DFT results

Q: What does MGGAC give for a neutral native S interstitial in Hf3ZrS7Te (space group Pm, no. 6) (simulation box of 24 atoms) (remark: doubtful: the average over energy may be far from the value at the Fermi level itself, and can even change the other way)?
A: The D(E) averaged from about 0.4 eV below to about 0.4 eV above EF is 0.072 states/eV per atom.

Task: estimate the GGA-PBEsol result for NbNi2Zn3 (space group P4/mmm, no. 123).
Answer: cell volume per atom 12.8 A^3/atom

Q: What does r²SCAN+D3(BJ) give for KSn2Se2S2 (space group P1, no. 1) (remark: doubtful: it includes the strain energy of another functional's geometry)?
A: The E_form is -0.76 eV atom⁻¹.

Q: What does r²SCAN give for the (001) surface of Ca4PdIn (space group C2/c, no. 15) (t_film = 5.6 Å)?
A: The average nearest-neighbor distance is 2.903 Å, the extent of the slab's atomic coordinates along the surface normal is 4.716 Å and the shortest nearest-neighbor distance is 2.725 Å.

Task: estimate the GGA-PBEsol result for a Si-for-P substitution in ADP (H6PNO4) (space group I-42d, no. 122) (site fraction 1/4).
Answer: net magnetic moment of the simulation cell (spin only) 1 Bohr magnetons

Task: estimate the r²SCAN+SOC result for Zr3Mn2Zn (space group P4/mmm).
Answer: D(E) averaged from about 0.2 eV below to about 0.2 eV above EF 0.805 states/eV per atom

Task: estimate the r²SCAN+SOC result for B2 LuCd.
Answer: cell volume per atom 24.1 A^3/atom

Q: What does GGA-PBEsol give for a Sb-for-As substitution in BaSr8As6 (space group R-3, no. 148) (8.33% Sb doping)?
A: The calculated widest gap in the density of states around EF is 0.533 eV and the calculated E_gap (HOMO-LUMO) is 0.533 eV.

Q: What does r²SCAN give for Y5ScAsS5 (space group P1, no. 1)?
A: The cell volume per atom is 21.2 A^3/atom.

Task: estimate the PBEsol+D3 result for MgCdZn4S6 (space group Cm, no. 8) (remark: doubtful: it includes the strain energy of another functional's geometry).
Answer: excess enthalpy over a mechanical mixture of Cmc21 MgZn2S3 and Cmc21 CdZn2S3 0.422 meV per atom

Q: What does r²SCAN+SOC give for CmCl3 (space group P6_3/m, no. 176)?
A: The net spin moment is 1.71 μ_B/atom.

Q: What does r²SCAN+SOC give for orthorhombic PtSi?
A: The D(E) averaged from about 0.2 eV below to about 0.2 eV above EF is 0.221 states/eV per atom.

Task: estimate the r²SCAN+D3(BJ) result for a neutral Se antisite on the In site in a sheet of InSbSSe2 (35-atom cell, chemical potentials of the pure elements) (remark: doubtful: it includes the strain energy of another functional's geometry).
Answer: ΔEf 2.56 eV

Q: What does r²SCAN give for the (001) surface of Rh4InSn6 (space group I-42m, no. 121) (t_film = 9.7 Å) (remark: doubtful)?
A: The D(E) averaged from about 0.2 eV below to about 0.2 eV above EF is 0.437 states/eV per atom.

Q: What does GGA-PBEsol give for a film, in (110) orientation, of ErPd2Sn (about 9 Å thick, with lanthanum in place of the outermost erbium)?
A: The electron work function is 2.75 eV.

Task: estimate the HSE result for IrAg2CuAl4 (space group P3m1, no. 156).
Answer: D(E) averaged from about 0.4 eV below to about 0.4 eV above EF 0.211 states/eV per atom